Simulation summary

crystal & space group & system & functional & remark & result \\
\hline
In2O3 (Ia-3) with H on 1.04% of the O sites (4.8×10²⁰ cm⁻³) & - & periodic array of neutral dopants, at the undoped r2SCAN lattice, no spin-orbit coupling & TASK on r2SCAN geometries & not checked against measurements & change in energy with doping of the lowest level arising from valence band edge splitting -0.155 eV; share of the valence-band-edge spectral weight in the lowest split level 8 %; energy shift upon doping of the second-lowest component of the split valence band maximum -0.002 eV; spectral weight carried by the second-lowest component of the split valence band maximum 90 % \\
niobium subnitride & P-31m & V_N–F complex, the lowest of the inequivalent N sites & PBEsol on rescaled r2SCAN geometries & not checked against measurements & log10 of the vacancy concentration per host atom required to trap 50% of the F at 100 °C -15.5; log10 of the vacancy concentration per host atom required to trap 50% of the F at 400 °C -8.9; log10 of the vacancy concentration per host atom required to trap 50% of the F at 800 °C -5.8 \\
P vacancy (V_P) near the heterojunction of pseudomorphic In0.5Ga0.5As with InP(001) & - & 5.2 Å into the InP from interface 1, at a site bonded to 4 In & HSE & one site in one model; one charge is only metastable; this method missed its lab check & (+1/0) charge transition level above the VBM of In0.5Ga0.5As 0.69 eV; energy from the +1/0 defect transition level up to the In0.5Ga0.5As CBM -0.17 eV; (+1/0) charge transition level above the VBM of InP 1.15 eV; energy from the +1/0 defect transition level up to the InP CBM 0.17 eV; (+1/-1) charge transition level above the VBM of In0.5Ga0.5As 0.59 eV; energy from the +1/-1 defect transition level up to the In0.5Ga0.5As CBM -0.08 eV \\
aqueous conversion of [Pb(H3SiO4)2(H2O)2] (distorted seesaw, singlet, ligand bound by 2 O, protonated at O ×6) to [Pb(H3SiO4)(H4SiO4)(OH)(H2O)] (seesaw, singlet, ligand bound by 1 O and 1 OH, protonated at O ×6 and coordinated O) & - & balanced by liquid water; ligand, in any protonation state: silicate & ωB97M-V/SMD//B3LYP-D4 with no outer waters & not checked against measurements & change in standard Gibbs free energy at 25 °C 8.8 kJ mol⁻¹ \\
titanium diboride & P6/mmm & Cr at the Ti position (CrTi), rich limits set by the pure elements or spontaneous vacancies, ignoring other compounds & PBEsol on r2SCAN geometries & not checked against measurements; may not be converged with the cell's size & defect formation energy of dissolved Cr, Ti-rich chemical potentials, bulk Cr reference 2.58 eV; defect formation energy of dissolved Cr, B-rich chemical potentials, bulk Cr reference -0.81 eV \\
hydroxylated (101) face of α-cristobalite SiO2 with 4.9 OH nm⁻² present as single silanols & - & band of the bend of OH bonded to Hf and Si (mixed with the Si-O stretch of OH bonded to Si; bend of OH bonded to Si; 2 modes per cell) at the reacting site before the step Hf-O-H* + SiH3(NiPr2) → Hf-O-SiH3* + HNiPr2 (earlier: HfCl4 binds at O-H and loses Cl as HCl, then H2O replaces the grafted group's Cl with OH, releasing HCl (three times)), 1.6 nm² cell & rev-vdW-DF2 & such values missed their lab check in r2SCAN+rVV10 & harmonic band position averaged over modes with intensities as weights 981 cm-1 \\
hydroxylated monoclinic HfO2(-111), with 2.3 terminal OH and 2.3 bridging OH per nm² & - & surface O atom (bonded to Hf, and to P of the adsorbate; 0.1 Å above the adsorbate-free surface's top heavy atom) beside reacted PCl3 (split into Cl2P (on Hf and O) and Cl (on Hf)), coverage 0.76 per nm² & HSE06 ΔSCF on r2SCAN+rVV10 geometries & its lab check passed, but had no case like this; other products may be lower & O 1s binding energy (referenced to the vacuum level of the adsorbate-free surface, calibrated to one measured line) 536.64 eV; ΔBE(O 1s) vs. the substrate peak 1.44 eV \\
wurtzite GaN & P63mc & B on Ga's site next to Mn on Ga's site, charge 0, spin 2, about C1 symmetry, nucleus: Ga with 4 N at 1.94 to 1.96 Å, 3.24 Å from the atom with the most spin & HSE & - & ⁶⁹Ga quadrupole coupling constant 3.14 MHz; EFG asymmetry parameter η 0.30; integrated spin magnetization in the atom's Voronoi volume 0.010 electrons; Ns↑ − Ns↓ in the atom's PAW sphere 0.003 electrons; atomic p spin population ρp (PAW sphere) 0.007 electrons; integrated d spin density inside the atomic PAW sphere 0.001 electrons \\
corundum (aluminium oxide) & - & vacancy–Ca defect pair (VO–CaAl), charge 0, spin 1/2, about C1 symmetry, nucleus: Al with 5 O at 1.76 to 1.98 Å, 3.79 Å from the atom with the most spin & PBEsol on HSE06 geometries & - & aluminum-27 nuclear quadrupole coupling eQV_zz/h 5.80 MHz; integrated spin magnetization in the atom's Voronoi volume 0.083 electrons \\
4H-carborundum & P6_3mc & interstitial As (As_i), 4H polytype, charge +5, no free-carrier scattering, averaged over directions & r2SCAN + T-matrix and Boltzmann transport & this method missed its lab check on dopants that give free carriers; the defect's scattering is probably a little low; rough, as it's largely extrapolated to long waves & lattice thermal conductivity at 300 K for a defect concentration of 1 × 10²¹ cm⁻³ 64.2 W/(m·K) \\
gaseous VO(NH2)2 & - & name: diamidooxovanadium & G0W0@ωB97X-D3(BJ)//ωB97X-D3(BJ) & not checked against measurements & BE of occupied level 7 (levels counted from the highest, degeneracies grouped) 13.6 eV; BE of occupied level 8 (levels counted from the highest, degeneracies grouped) 13.9 eV; BE of occupied level 9 (levels counted from the highest, degeneracies grouped) 14.0 eV; BE of occupied level 10 (levels counted from the highest, degeneracies grouped) 16.6 eV; BE of occupied level 11 (levels counted from the highest, degeneracies grouped) 26.2 eV; BE of occupied level 12 (levels counted from the highest, degeneracies grouped) 27.4 eV \\
amorphous oxide with a metal composition of In:Ga:Zn = 2:3:1 & - & O atom (bonded to 1 In and 2 Ga; 3.51 Å from the defect) at an O vacancy (charge +2; the missing O was bonded to 4 In; nearest metals In at 2.2 Å, In at 2.4 Å, In at 2.6 Å, Ga at 2.7 Å and In at 2.8 Å) & LAK on r2SCAN geometries & such values missed their lab check; a learned potential made the glass; the sign means little, as η is near 1 & ¹⁷O quadrupolar coupling constant C_Q 3.66 MHz \\
non-crystalline Ga-Zn oxide of metal composition Ga:Zn = 1:2 & - & Ga atom (bonded to 4 O; 3.42 Å from the defect) at an O vacancy holding two H (charge +2; as one H on metal and a hydroxyl; the missing O was bonded to 4 Zn; nearest metals Zn at 1.8 Å, Zn at 1.9 Å, Zn at 2.1 Å, Zn at 2.4 Å and Zn at 3.4 Å) & r²SCAN & such values missed their lab check; a learned potential made the glass; the sign means little, as η is near 1 & gallium-71 quadrupolar coupling C_Q -11.5 MHz; EFG asymmetry parameter η 0.95 \\
amorphous In2O3 & - & In atom (neighbours O at 2.12, 2.14, 2.18, 2.21, 2.22 and 2.29 Å; nearest metal In at 3.00 Å; 4.63 Å from the defect) at an O vacancy with one H 3.3 Å away (charge 0; as H on metal; the missing O was bonded to 3 In; the metals nearest to the vacant site are In at 1.6 Å, In at 2.1 Å, In at 2.4 Å, In at 3.1 Å and In at 3.8 Å) & LAK on r2SCAN geometries & not checked against measurements; a learned potential made the glass; the isotropic part lacks core polarization; this form is never the stable one in HSE06 & ¹¹⁵In Fermi contact hyperfine coupling 83.0 MHz; A_min(¹¹⁵In) (hyperfine principal value of smallest magnitude) 78.0 MHz; intermediate-magnitude principal value of the ¹¹⁵In hyperfine tensor 78.0 MHz; ¹¹⁵In A-tensor principal value (largest by absolute value) 93.0 MHz \\
indium gallium zinc oxide & P2/m & O–O defect pair (O_i–O_i), with its cations ordered, net spin 0 μB at charge +2 and 1 μB at charge +1, in a metastable form at charge +2 & HISS & a lower electronic state was found; one charge is never the lowest (negative U); the pair isn't bound at some charges; one vibration describes it poorly; such barriers missed their lab check, and real ones can be far lower & classical activation energy for electron capture at charge +2, from the CC diagram 0.19 eV; classical h⁺ capture barrier (CCD curve crossing, q_initial = +1) 0.60 eV \\
HI adsorbed on Ru(0001) precovered with 11.8 F per nm² & - & 1.02 nm² cell & rev-vdW-DF2 & - & sum of net atomic Bader charges over the adsorbate 0.40 e; ΔΦ_ads -0.87 eV; highest-frequency harmonic mode of the adsorbate 2099 cm-1 \\
amorphous oxide with a metal composition of In:Ga:Zn = 5:1:6 & - & O atom (bonded to 2 In and 1 Zn at 1.92 to 2.07 Å), defect-free, quenched sample 5 & r²SCAN & such values missed their lab check; a learned potential made the glass & ¹⁷O quadrupolar coupling constant C_Q 3.74 MHz; EFG asymmetry parameter η 0.10 \\
2H-tungsten(IV) selenide & - & Ti at the W position (TiW), net spin 0 μB at charge 0 and 1 μB at charge -1 & HSE & the spin is unsure; such values missed their lab check & free-to-bound emission linewidth at 0 K (electron capture in charge state 0) 0.03 eV; full width at half maximum of the emission band at 0 K for hole capture at charge -1 0.04 eV \\
gaseous ZrCl2(NMe2)2 & - & name: dichlorobis(dimethylamido)zirconium & binary-encounter-Bethe (BEB) theory on G0W0 levels//ωB97X-D3(BJ) & not checked against measurements & total electron-impact ionization cross section at 10 eV 0.283 Å²; total electron-impact ionization cross section at 12 eV 1.21 Å²; total electron-impact ionization cross section at 15 eV 4.57 Å²; total electron-impact ionization cross section at 20 eV 11.0 Å²; total electron-impact ionization cross section at 30 eV 20.0 Å²; total electron-impact ionization cross section at 50 eV 27.1 Å² \\
protonolysis reaction Ga(CH3)3 + HN(CH3)2 → Ga(N(CH3)2)(CH3)2 + CH4 in the gas phase & - & - & PW6B95-D3(BJ)//ωB97X-D3(BJ) & - & ΔH of reaction at 298 K -70.8 kJ mol⁻¹ \\
hydroxyl-covered wurtzite-type ZnO(0001) bearing 5.6 bridge-bonded OH groups per square nanometer & - & C atom (in C9H21O3Ti; bonded to 3 H and C; one of 6 alike) of the adsorbed product of the step O-H* + Ti(OiPr)4 → O-Ti(OiPr)3* + iPrOH, coverage 0.92 per nm² & r2SCAN+rVV10 & the slab has an unscreened polarization field; the product may have lower forms & length of the C–H bond 1.09 Å; C–C bond length 1.52 Å; z − z(top heavy atom of the adsorbate-free surface) 3.3 Å \\
non-crystalline Ga-Zn oxide of metal composition Ga:Zn = 2:1 & - & O atom (bonded to 3 Ga at 1.83 to 1.98 Å), defect-free, quenched sample 5 & HSE06 on r2SCAN geometries & such values missed their lab check; a learned potential made the glass & ¹⁷O quadrupolar coupling constant C_Q 4.70 MHz \\
NH2/H-terminated Si(100)-(2×1) (one of each per dimer, all NH2 on the same side of the dimer row) & - & Si atom (bonded to 2 H and 2 I, and to N of the surface) of intact adsorbed SiH2I2, coverage 0.85 per nm² & r2SCAN on r2SCAN+rVV10 geometries & at best metastable, as a reacted form is lower & Si Bader charge (ground state) 2.39 e; q_Bader(Si) with the core hole (hole charge included) 1.29 e; adsorbate's uptake of Bader electrons in response to core ionisation (overstates the charge transfer) 0.33 \\
B adatom on the Mo(110) surface with an initial B areal density of 24.0 nm⁻² & - & 1.75 nm² cell & rev-vdW-DF2 & this method missed its lab check on clean surfaces; the search may have missed a lower arrangement of the layer; the clean surface's cell may differ in width & ΔE_ads relative to the clean surface (positive = weaker adsorption) -1.05 eV \\
interstitial H at the coincidence interface of C54 TiSi2(001) with N-terminated TiN(111) & - & one solute atom per 1.38 nm², matched at 7:19 surface cells, rotated by 4.2°, TiN strained by -3.1% and -3.6%, with a the shortest axis and c the longest & r²SCAN & not checked against measurements; an idealized interface, with no sites tried inside the TiN & E_seg at the most stable site, relative to a bulk TiSi2 interstitial site (negative = bound) -0.42 eV \\
reaction SiHCl3* → SiCl3* + H* on Si-terminated MnP-type RhSi(011) (axes b < a < c) precovered with 3.8 PF3 per nm² & - & 1.58 nm² cell & harmonic transition-state theory on r2SCAN+rVV10//rev-vdW-DF2 & the same calculation in rev-vdW-DF2 missed its lab check on clean surfaces' barriers; may be too fast, as any rise to the separated fragments isn't counted & log₁₀ of the forward rate constant kf (s⁻¹) at 200 °C 9.4; log₁₀ of the forward rate constant kf (s⁻¹) at 300 °C 9.7; log₁₀ of the forward rate constant kf (s⁻¹) at 400 °C 10.0; log10(sr) at 300 °C, with sr the reactive sticking coefficient without blocking by the layer -2.7 \\
the gas-phase oxygen transfer NiCl2 + N2O → NiOCl2 + N2 & - & - & PBE0-D3(BJ) on a saddle from the learned potential OrbMol-v2 & not checked against measurements; DFT didn't confirm this saddle; a far lower saddle may exist & triplet-path TS energy relative to the isolated reactants (electronic, no ZPE) 200.1 kJ mol⁻¹ \\
non-crystalline Ga-Zn oxide of metal composition Ga:Zn = 1:1 & - & O atom (bonded to 3 Ga; 3.50 Å from the defect) at interstitial H (charge -1; as a hydroxyl; nearest metals Ga at 2.5 Å, Ga at 2.6 Å, Zn at 2.6 Å, Zn at 2.9 Å and Zn at 3.4 Å) & LAK on r2SCAN geometries & such values missed their lab check; a learned potential made the glass; metals trap two of the electrons; includes a lasting rearrangement of the glass & ¹⁷O quadrupolar coupling constant C_Q 5.81 MHz \\
ordered AlSb0.125As0.875 & F-43m & K at the Al position (KAl), an ordered alloy, on the 16e site with 4 As neighbours at a mean 2.48 Å & DD-RSH-CAM & - & nearest-neighbour K–As distance, charge state -2 2.93 Å; distance of the K atom from the lattice site, charge -2 0.71 Å \\
CuAu-ordered Ga0.5Al0.5As & P-4m2 & Ce at the Ga position (CeGa), an ordered alloy & r²SCAN & - & no. of unpaired electrons for defect charge +1 0.0; no. of unpaired electrons for defect charge 0 1; local magnetic moment on the Ce atom in charge state 0, within its PAW sphere 0.96 Bohr magnetons \\
SiH2I2* → SiHI2* + H*, Ni/Si-terminated NiSi(111), 1.9 acac nm⁻² precoverage & - & 1.54 nm² cell, acac: acetylacetonate & harmonic transition-state theory on optB88-vdW//rev-vdW-DF2 & the same calculation in rev-vdW-DF2 missed its lab check on clean surfaces' barriers; a lower path may have been missed; the saddle is mainly another motion than the bond's breaking & log₁₀ of the forward rate constant kf (s⁻¹) at 200 °C 10.4; log₁₀ of the forward rate constant kf (s⁻¹) at 300 °C 10.7; log₁₀ of the forward rate constant kf (s⁻¹) at 400 °C 11.0; log10 of the reverse rate constant in s⁻¹ at 300 °C, per site at unit coverages 1.5; log10(sr) at 300 °C, with sr the reactive sticking coefficient without blocking by the layer -0.2 \\
diamond-cubic germanium & Fd-3m & interstitial Cr (Cr_i), at the measured lattice, charge +1, spin 5/2, about Td symmetry, nucleus: Ge with 4 Ge at 2.45 Å, 4.71 Å from the atom with the most spin, mean of 12 alike & HSE & the isotropic part lacks core polarization & smallest-magnitude principal value of the ⁷³Ge hyperfine tensor -1.31 MHz; ⁷³Ge A-tensor principal component (second largest in magnitude) -1.35 MHz; largest-magnitude principal value of the ⁷³Ge hyperfine tensor -1.48 MHz \\